r²SCANh predicts that PbRuO<sub>3</sub> (No. 11) (at 2 GPa) has a calculated minimum direct band gap of 1.162 eV.
r²SCAN predicts that Rb<sub>2</sub>LiAsF<sub>6</sub> (No. 225) has a calculated minimum direct band gap of 5.308 eV.